Computed values

With r2SCAN, we obtain for SnMnCuS$_{4}$ (space group Imma, No. 74) a bulk modulus K of 81 GPa.

Calculations on PaCrYO$_{6}$ (space group P312, No. 149) with r2SCAN shifted to the HSE06 gap yield an index of refraction at 589 nm for light polarized perpendicular to the c-axis of 3.75 and a refractive index n in the crystallographic c direction at λ = 589 nm of 2.55.

Calculations on NiBaGe (space group C2/m, No. 12) with r2SCAN yield a Bader volume averaged over Ba sites of 28.9 Å³, a Bader volume averaged over Ni sites of 17.9 Å³ and a Bader volume averaged over Ge sites of 29.1 Å³.

Calculations on Sr2Au3In4Bi (space group P-4m2) with r2SCAN yield a density of 9.00 g/cm³.

With r2SCAN+rVV10, we obtain for BiSbO$_{3}$ (space group R-3, No. 148) a Sb quadrupolar coupling constant C$_{Q}$ (absolute value) of 549 MHz, a Sb NQR frequency ν$_{NQR}$ (highest line) of 165 MHz, an electric field gradient (EFG) V$_{zz}$ at oxygen nuclei of -5.71 ×10²¹ V/m², an oxygen electric field gradient (EFG) asymmetry parameter of 0.72, an O quadrupolar coupling constant C$_{Q}$ (absolute value) of 3.53 MHz and an O NQR frequency ν$_{NQR}$ (highest line) of 0.978 MHz.

Calculations on Au$_{2}$RhZr (space group I-4m2, No. 119) with r2SCAN yield a wavelength of the reflectance dip of 420 nm and a R$_{min}$ at the reflectivity dip of 49 %.

Calculations on NiGdGeSi (space group Cmcm, No. 63) with r2SCAN yield a Ni quadrupolar coupling constant C$_{Q}$ (absolute value) of 2.61 MHz, a Ni NQR frequency ν$_{NQR}$ (highest line) of 1.31 MHz, an electric field gradient (EFG) V$_{zz}$ at germanium nuclei of 6.63 ×10²¹ V/m², a germanium electric field gradient (EFG) asymmetry parameter of 0.35, a Ge quadrupolar coupling constant C$_{Q}$ (absolute value) of 31.4 MHz and a Ge NQR frequency ν$_{NQR}$ (highest line) of 5.19 MHz.

With r2SCAN, we obtain for Co$_{2}$FeTa$_{2}$Ti$_{5}$ (space group P4/mbm, No. 127) a Fe-site μ$_{spin}$ magnitude (incl. SOC) of 1.19 μB and a total spin magnetization with SOC of 0.40 μB per formula unit.

With r2SCAN+rVV10, we obtain for La$_{6}$AsSe$_{5}$ (space group C2/m, No. 12) a DOS-weighted average of E − E$_{F}$ over occupied As 4p states of -2.79 eV, a number of electrons in occupied 4p states per Se atom of 4.5 and a DOS-weighted average of E − E$_{F}$ over occupied Se 4p states of -4.42 eV.

Calculations on CoMn$_{3}$P$_{4}$O$_{16}$ (space group Pm, No. 6) with r2SCAN+U yield an electron DOS effective mass of 2.9 m_e, a conduction band effective density of states N$_{c}$ at 300 K of 1.3e+20 per cm³, an energy difference from the first conduction band to the next with the same spin of 0.50 eV, an energy separation to the opposite-spin conduction band minimum of 0.76 eV, a valence-band hole effective mass of 1.7 m_e and a density of states effective mass of holes of 1.6 m_e.

Calculations on CuNi$_{3}$La$_{3}$ (space group Cmcm, No. 63) with r2SCAN yield a mean atomic volume of 20.4 Å^3/atom.

Calculations on C$_{14}$H$_{20}$N$_{2}$NaO$_{2}$P (space group Cc, No. 9) with r2SCAN+rVV10 yield a mean atomic volume of 9.5 Å^3/atom.